With PBE+D3(BJ), we obtain for a sheet of WSTe [Pm] (1 layer) an avg. NN distance rNN of 2.541 angstrom, a thickness d from the bottommost to the topmost atom of 4.253 angstrom, a unit cell dimension a of 3.279 angstrom and a cell length b of 5.792 angstrom.

With PBE, we obtain for the (110) surface of Na2CdPb [F-43m] (8.0 Å film) an avg. NN distance rNN of 3.173 angstrom, a film thickness measured between the outermost atomic centers of 7.526 angstrom and a shortest interatomic contact of 3.044 angstrom.

Calculations on a 2D slab of MoTeSe with PBEsol yield an avg. NN distance rNN of 2.593 angstrom, a thickness d from the bottommost to the topmost atom of 3.708 angstrom, a unit cell dimension a of 3.232 angstrom, a cell length b of 6.275 angstrom, an avg. distance from Te to its 3 NNs of 2.814 angstrom and an avg. distance from Se to its 3 NNs of 2.495 angstrom.

With PBE, we obtain for eta-AuSn₄ (0 0 1) [Ccce, no. 68] (6.6 Å slab) an avg. NN distance rNN of 2.741 angstrom, a film thickness measured between the outermost atomic centers of 4.789 angstrom and a shortest interatomic contact of 2.725 angstrom.

Calculations on C54 TiGe₂ (1 0 0) (11.2 Å slab) with PBEsol yield an avg. NN distance rNN of 2.568 angstrom, a film thickness measured between the outermost atomic centers of 10.06 angstrom and a shortest interatomic contact of 2.522 angstrom.

Calculations on orthorhombic BaBr₂ (0 0 1) (19.7 Å slab) with r2SCAN yield an avg. NN distance rNN of 3.252 angstrom, a film thickness measured between the outermost atomic centers of 18.47 angstrom and a shortest interatomic contact of 3.197 angstrom.

With PBE, we obtain for the (11-20) surface of CdSe [P63/mmc] (4.1 Å film) an avg. NN distance rNN of 2.777 angstrom, a film thickness measured between the outermost atomic centers of 2.692 angstrom and a shortest interatomic contact of 2.777 angstrom.

With PBE, we obtain for ordered Sc₀.₆In₀.₄N (1 0 0) [C2/m, no. 12] (9.3 Å slab) an avg. NN distance rNN of 2.172 angstrom, a film thickness measured between the outermost atomic centers of 8.203 angstrom and a shortest interatomic contact of 2.012 angstrom.

With PBEsol, we obtain for the (010) surface of orthorhombic ZnGeN2 [Pna21] (12.8 Å film) an avg. NN distance rNN of 1.872 angstrom, a film thickness measured between the outermost atomic centers of 11.58 angstrom and a shortest interatomic contact of 1.760 angstrom.

Calculations on the (11-20) surface of Mg2SSe [P3m1] (6.2 Å film) with PBE yield an avg. NN distance rNN of 2.438 angstrom, a film thickness measured between the outermost atomic centers of 4.545 angstrom and a shortest interatomic contact of 2.372 angstrom.

With PBE, we obtain for a (110) thin film of GaSb (t ≈ 13 Å, outermost Sb atoms replaced with N) an avg. NN distance rNN of 2.363 angstrom, a thickness d from the bottommost to the topmost atom of 9.423 angstrom and a shortest interatomic distance between a substituted site and the remainder of the film of 1.915 angstrom.

With r2SCAN, we obtain for NiPdSi₂ (1 0 0) [P2₁, no. 4] (9.0 Å slab) an avg. NN distance rNN of 2.347 angstrom, a film thickness measured between the outermost atomic centers of 8.017 angstrom and a shortest interatomic contact of 2.318 angstrom.